First-principles data

| formula | symmetry | case | method | remark | result |
|---|---|---|---|---|---|
| copper gallium sulfide (Cu2GaS3) | Cc, no. 9 | (31-1)-oriented surface | r2SCAN | on the second side of (31−1), with the saddle 0.39 eV below the gas | activation barrier Ea for dissociative adsorption of H2O(g) calculated with the r2SCAN functional 0.00 eV |
| Au2SiTe3(100) slab | Cmc2_1, no. 36 | - | r2SCAN | - | γ_surf 0.05 J m⁻² |
| Hf16Ti7IrO47F | Amm2, no. 38 | - | r²SCANh | - | computed band gap 2.22 eV |
| vanadium iridium germanide (VIrGe) | F-43m, no. 216 | - | r2SCAN | - | formation energy from the elements -0.56 eV per atom |